compound	symmetry	system	method	remark	result
In₂Ga₂SeTe₃	Fmm2	under biaxial strain of -1.2% in the (001) plane	DFT (PBE)	-	strain energy 1.551 meV atom⁻¹; mean biaxial stress (tension positive) -0.647 GPa
In₆TeSSe₄	Cm	under biaxial strain of -2.4% in the (001) plane	PBE+D3(BJ)	-	strain energy 5.980 meV atom⁻¹; mean biaxial stress (tension positive) -1.490 GPa
orthorhombic AgF₂	-	uniaxial strain ε = -3% along [100]	r2SCAN+D3(BJ)	doubtful	strain energy 1.602 meV atom⁻¹
TaWMo2	P2/m	+2% biaxial strain in the (001) plane	DFT (PBE)	doubtful	strain energy 16.46 meV atom⁻¹
Li4BaN2	I41/amd	-0.5% biaxial strain in the (110) plane	PBE+D3(BJ)	-	strain energy 0.219 meV atom⁻¹; mean biaxial stress (tension positive) -0.482 GPa
ZrCuSiAs	P4/nmm	under biaxial strain of +2% in the (001) plane	PET-OMAD-S (machine-learned potential)	-	strain energy 8.869 meV atom⁻¹; mean biaxial stress (tension positive) 4.422 GPa
In₂AlPSb₂	Cm	under biaxial strain of +1.6% in the (001) plane	optB88-vdW	-	strain energy 3.711 meV atom⁻¹; mean biaxial stress (tension positive) 1.190 GPa
HfSnSi₂O₈	I4̄m2	under biaxial strain of -1% in the (110) plane	SevenNet-l3i5 (machine-learned potential)	-	strain energy 2.104 meV atom⁻¹; mean biaxial stress (tension positive) -3.083 GPa
Sb₃GaSe₄Te₂	-	2D slab, under an in-plane biaxial strain of +1%	PET-MAD-S 1.6 (machine-learned potential)	-	strain energy 0.895 meV atom⁻¹; average in-plane stress σ2D (+ tensile, − compressive) 0.527 N/m
GeSiO4	Cmmm	+3% biaxial strain in the (001) plane	DFT (PBEsol)	-	strain energy 18.33 meV atom⁻¹; mean biaxial stress (tension positive) 10.88 GPa
Cd₄SSeTe₂	P3m1	under biaxial strain of +0.75% in the (0001) plane	MACE-MPA-0 (machine-learned potential)	-	strain energy 0.779 meV atom⁻¹; mean biaxial stress (tension positive) 0.506 GPa
CoWP	Pnma	+4.5% shear strain between [100] and [010]	DFT (PBE)	-	strain energy 11.19 meV atom⁻¹; σ_shear 6.385 GPa